## Al3AsSb2 (P-3m1)
r2SCAN meta-GGA results
formation energy: -0.05 eV/atom